DFT results

At the scalar-relativistic ωB97M-V level, a two-atom system of uncharged Be and Ni in free space (lowest-lying state found, measured from the free-atom dissociation limit) (remark: not checked against measurements) shows an energy relative to the separated atoms at R = 0.35 Å of 635.8 eV, an energy relative to the separated atoms at R = 0.4 Å of 451.6 eV, an energy relative to the separated atoms at R = 0.45 Å of 330.7 eV, an energy relative to the separated atoms at R = 0.5 Å of 245.9 eV, an energy relative to the separated atoms at R = 0.6 Å of 137.2 eV and an energy relative to the separated atoms at R = 0.7 Å of 76.90 eV.
At the PBEsol ΔSCF on r2SCAN+rVV10 geometries level, a Hf atom (in C3H9HfO3; bonded to 3 O, and to 2 O of the surface) of the adsorbed product of the step O-H* + Hf(OMe)4 → O-Hf(OMe)3* + MeOH on α-cristobalite SiO2(101) with 4.9 single silanols per nm² (coverage 0.61 per nm²) (remark: its lab check passed, but had no case like this; its calibration, in a metal, may not carry over; the product may have lower forms; less sure for a transition metal in a compound) shows a Hf 4f7/2 BE (vs. E$_{vac}$ of the adsorbate-free surface, one-point calibration to experiment) of 21.89 eV.
According to r2SCAN with HSE06 band edges, La on Zn's site in wurtzite ZnO (space group P63mc) (remark: a further charge may be stable; this method missed its lab check) has a most positive stable charge of 1 e and a lower end of the stable charge-state range of 0.00 e.
At the TASK on r2SCAN geometries level, phosphorus-doped 4H-SiC (P6_3mc) with [P_Si] = 3.8×10²⁰ cm⁻³ (0.781% of that sublattice) (periodic neutral impurity centers of 3m symmetry, pseudo-cubic site with a first shell of 4 C, pristine r2SCAN lattice vectors, non-SOC calculation) (remark: the same calculation in HSE06 missed its lab check; another form is close in energy, and other methods may prefer it) shows a calculated change in E$_{g}$ on adding as many electrons to the undoped host in jellium of -0.010 eV, a Drude effective mass of the pure host with as many conduction electrons on a homogeneous positive background of 0.390 m_e and an unscreened free-carrier plasma energy of the undoped crystal with as many electrons and a uniform neutralising background of 1.16 eV.
According to r2SCAN+rVV10, a freestanding (010)-oriented ZrO$_{2}$ thin film 6 cation layers thick, cut from the ferroelectric orthorhombic Pca2_1 phase (c is the polar axis, O adatoms bound as peroxide, 2 per 27 Å² on each surface) (remark: not checked against measurements) has a cation layer 1 effective coordination number (layers numbered from the surface, mean of top and bottom) of 6.5, a cation layer 2 effective coordination number (layers numbered from the surface, mean of top and bottom) of 6.6 and a cation layer 3 effective coordination number (layers numbered from the surface, mean of top and bottom) of 6.8.
At the rev-vdW-DF2 level, Hf(NH)I(ad) → Hf(HI)N(ad) on HfN(100) (Hf/N-terminated) (remark: this method missed its lab check; the program warned about an electronic state) shows a forward barrier E$_{a}$,fwd, referenced to the adsorbed reactant of 3.36 eV.
According to ωB97M-V//ωB97X-D3(BJ), gaseous Ge(CH2tBu)Cl3 (name: trichloro(neopentyl)germane) has a Cl 3p AO contribution to the excess-electron MO (optimized anion) of 38 %, a Ge 4s AO contribution to the excess-electron MO (optimized anion) of 24 %, a Ge 4p AO contribution to the excess-electron MO (optimized anion) of 24 %, a C 2p AO contribution to the excess-electron MO (optimized anion) of 7 % and a r.m.s. radius of the attached electron's orbital in the geometry-optimised anion of 2.2 Å.
According to transition-state theory on r2SCAN+rVV10, the reaction Hf(NMe2)4 → C8H23HfN4* + H* (by C-H scission; Hf(NMe2)4 = tetrakis(dimethylamido)hafnium) at a full inhibitor layer of C6H6 (bound by C6H6 → C6H5* + ½ H2; 2.7 per nm²) on clean W(110) surface (1.48 nm² supercell, gas pressure 10 Pa) (remark: not checked against measurements; with estimated vibrations) has an Arrhenius activation energy of the surface reaction starting from the adsorbed state at 250 °C of 1.44 eV, a log10(A / s⁻¹) for the reaction from the adsorbed state at 250 °C of 8.5, a log10(k/s⁻¹) from the adsorbed state at 250 °C of -5.4 and a decadic logarithm of the reaction probability per incident molecule at 250 °C of -16.3.